Calculated properties

We ran rev-vdW-DF2 on Sn3GeO4 (space group C2/m) and found that its electron effective mass m* is 0.30 mₑ.

We ran DFT (LDA) on Ag2Cu2PCl (space group P4mm) and found that its volume is 15.8 Å3/atom.

We ran PBE+U on Na5CoSO2 (space group P4/mmm) (under biaxial strain of -1% in the (001) plane) and found that its net spin moment is 0.22 μB per atom.

When zincblende AlP (space group F-43m) ((110) plane strained biaxially by -3%, remaining dimensions unchanged) is calculated with DFT-PBEsol, the lowest zone-centre optic mode frequency (negative when imaginary) is 464.9 cm⁻¹.

When ZrTiN2Br2 (space group Pmm2) is calculated with PET-OMAD-S+D3(BJ) (machine-learned potential), the bulk modulus B is 51 GPa.

We ran DFT-PBEsol on Sr2BN2Br (space group R-3m) (-3% biaxial strain in the (0001) plane, other dimensions held) and found that its average nearest-neighbor distance ⟨d_NN⟩ is 2.015 Å, its smallest first-neighbour distance of bromine is 3.183 Å and its longest Br bond length in the first coordination shell is 3.183 Å.

When an atomically thin sheet of NbSSe (biaxial in-plane strain ε = +1%) is calculated with DFT-PBE (remark: without LO-TO splitting), the highest phonon wavenumber at q = 0 (without LO–TO splitting) is 353 cm⁻¹.

We ran HSE06@PBE on ilmenite CdSnO3 (space group R-3) and found that its calculated band gap E_g is 2.45 eV. In the lab, CdSnO3 (R-3) shows a band gap of 3.07 eV (ilmenite).

We ran DFT (LDA) on SnSeTe (space group R3m) and found that its volume is 26.2 Å3/atom.

When ScPbSe2I (space group I-4m2) is calculated with AM05, the electron effective mass m* is 0.25 mₑ.

When CdSn3O4 (space group Pmm2) (under an applied pressure of 3 GPa) is calculated with DFT (LDA) (remark: doubtful), the average DOS within approximately ±0.2 eV of the Fermi level is 0.132 states/eV per atom.

We ran r2SCAN+rVV10 on ZrI4 (space group C2/c) (under biaxial strain of -2.25% in the (001) plane) and found that its calculated smallest direct gap is 1.885 eV.

We ran HSE06@PBE on GaN (uniaxial [0001] strain of -1%) and found that its calculated band gap E_g is 3.24 eV. In the lab, unstrained GaN (hexagonal, P63mc) shows a band gap of 3.4 eV.

When Cr4ZnSiC2 (space group P-6m2) is calculated with DFT-PBE, the average DOS within approximately ±0.2 eV of the Fermi level is 0.688 states/eV per atom.

We ran rSCAN on rhombohedral RbGeI3 (space group R3m) (remark: doubtful: the k-mesh, or the interpolation on it, may be too coarse) and found that its electron effective mass m* is 0.09 mₑ.

We ran LAK on GaY3N4 (space group P3m1) and found that its calculated band gap E_g is 1.26 eV.